DFT results

When the P63mc phase of ZnO incorporating 1.2×10²¹ Ge atoms per cm³ in place of 2.78% of its Zn atoms (periodic array of neutral dopants, at the undoped r2SCAN lattice, site symmetry 3m, no spin-orbit coupling) is calculated with TASK on r2SCAN geometries (remark: not checked against measurements; another form is close in energy, and other methods may prefer it; the Fermi level is uncertain), the Fermi level above the conduction band edge is 1.624 eV.

When Ga-site-doped GaSb (F-43m) with 2.7×10²⁰ Ge atoms per cm³ (1.56% of that sublattice) (periodic array of neutral dopants, at the undoped r2SCAN+rVV10 lattice, no spin-orbit coupling) is calculated with r²SCAN (remark: not checked against measurements; the sampled k-points may miss some valleys), the Fermi level above the conduction band edge (undoped host with as many electrons in jellium) is 0.422 eV.